First-principles data

Compound	Space group	Case	Functional	Maximum first-shell Li–neighbour separation r_max [Å]	Average transverse strain [%]
LiCrS2	C2/m	+0.5% uniaxial strain along [001]	DFT-PBEsol	2.573	-0.082